Calculated properties

- VZnGa (P63/mmc), at 3 GPa: hybrid DFT (HSE06) net magnetization 0.75 μ_B/atom
- B4Co3Ir3Sc2 (P6/mmm), shear strain of +1.12% between the [1-100] and [0001] directions: DFT (r2SCAN) net magnetization 0.15 μ_B/atom
- NiCu3O6 (Cmmm): r2SCAN+rVV10 net magnetization 0.41 μ_B/atom
- Au3Co2Cu5Fe2 (Cm), ε_biax = -1% in the (001) plane: DFT-PBEsol net magnetization 0.74 μ_B/atom
- copper iron sulfide (P-4m2), with the lattice vectors of CuAlS2: MS0 net magnetization 1.07 μ_B/atom
- Al3Cr (I4/mmm), uniaxial strain ε = +1% along [001]: DFT-PBEsol (remark: not the ground state) net magnetization 0.52 μ_B/atom
- Fe2GeSbZr2 (I-42d): hybrid DFT (HSE06) net magnetization 0.50 μ_B/atom
- CoMnSi2Ti (I-4m2): DFT (r2SCAN) net magnetization 0.88 μ_B/atom
- Co2GaHf2Pt2Zn (P-4m2), uniaxial strain ε = +0.75% along [110]: TM net magnetization 0.37 μ_B/atom
- TiVCr2N4 (P2/m): hybrid DFT (HSE06) (remark: doubtful) net magnetization 0.45 μ_B/atom
- CrMg4STe4 (I-4): mBEEF net magnetization 0.40 μ_B/atom
- CuMnO2 (P-1), ε_biax = +2% in the (001) plane: HSEsol net magnetization 0.00 μ_B/atom
- Fe2Co7Pt3 (Cm): hybrid DFT (HSE06) net magnetization 1.77 μ_B/atom
- K2O13V6 (C2/m): PBE+U net magnetization 0.29 μ_B/atom
- lithium hexafluoromolybdate(IV) (P312): WC net magnetization 0.22 μ_B/atom
- iron(III) chloride, two-dimensional (2D) nanosheet: DFT (LDA) (remark: not the ground state) net magnetization 1.22 μ_B/atom